Calculated properties

| compound | space group | theory | result |
|---|---|---|---|
| Ni3Pd2Se8 | C2/m | r²SCAN | dNN(Ni–Se) 2.39 Å; dNN(Pd–Se) 2.50 Å |
| CaGa2Ir2 | I4/mmm | r²SCAN | dNN(Ir–Ga) 2.45 Å; dNN(Ca–Ga) 3.28 Å |
| NaScSnCl6 | P-31c | r2SCAN+rVV10 | dNN(Sc–Cl) 2.49 Å; dNN(Na–Cl) 2.73 Å; dNN(Sn–Cl) 2.84 Å |
| GaHfV | Imma | r²SCAN | V–V nearest-neighbor distance 2.58 Å; dNN(V–Ga) 2.62 Å; dNN(Hf–V) 3.01 Å |
| La2Si | C2/m | r²SCAN | Si–Si nearest-neighbor distance 2.44 Å; dNN(La–Si) 3.11 Å |
| Ga4ScTi2 | I4/mmm | r²SCAN | Ga–Ga nearest-neighbor distance 2.60 Å; dNN(Ti–Ga) 2.73 Å; dNN(Sc–Ga) 2.79 Å |
| Ca3Ga7Ni4 | C2/m | r²SCAN | dNN(Ni–Ga) 2.40 Å; dNN(Ca–Ni) 2.90 Å |
| C8H8O6Zn | C2/c | r2SCAN+rVV10 | dNN(H–O) 0.98 Å; dNN(H–C) 1.08 Å; dNN(C–O) 1.25 Å; C–C nearest-neighbor distance 1.38 Å; dNN(Zn–O) 1.97 Å |
| HfTiZn3 | Cmcm | r²SCAN | Zn–Zn nearest-neighbor distance 2.44 Å; dNN(Ti–Zn) 2.66 Å; dNN(Hf–Zn) 2.87 Å |
| NiAs-type TiSb | P63/mmc | r²SCAN | dNN(Ti–Sb) 2.81 Å |
| C2O6PuRb | C2/c | r2SCAN+U | dNN(C–O) 1.27 Å; dNN(Pu–O) 2.38 Å; dNN(Rb–O) 2.93 Å |
| CaCuLaS2Se | Cmcm | r²SCAN | dNN(Cu–S) 2.31 Å; dNN(Cu–Se) 2.50 Å; dNN(La–S) 2.87 Å; dNN(Ca–S) 2.93 Å |
| RaSn3S4 | Pm | r2SCAN+rVV10 | dNN(Sn–S) 2.51 Å; dNN(Ra–S) 3.18 Å |
| HfMn4Ta | P-6m2 | r²SCAN | Mn–Mn nearest-neighbor distance 2.45 Å; Ta–Ta nearest-neighbor distance 2.84 Å; dNN(Hf–Mn) 2.92 Å |
| Ni2Pd5 | I4/mmm | r²SCAN | Ni–Ni nearest-neighbor distance 2.39 Å; dNN(Ni–Pd) 2.60 Å; Pd–Pd nearest-neighbor distance 2.73 Å |
| AgAuPdSn2 | P4/nmm | r²SCAN | dNN(Pd–Sn) 2.67 Å; Ag–Ag nearest-neighbor distance 2.74 Å; dNN(Au–Sn) 2.83 Å |